Within r²SCAN+rVV10, SiMe2(NMe2)2 adsorbed on Co(0001), with a full layer of H in fcc hollows (adsorbed as the whole molecule, 1.19 per square nanometre) (remark: at best metastable, as a reacted form is lower in r2SCAN+rVV10) is found to have a shortest adsorbate-surface H(ads)···Co(surf) contact (non-bonded) of 2.92 Å and a largest-magnitude change in Si-N bond length on adsorption (signed) of 0.028 Å.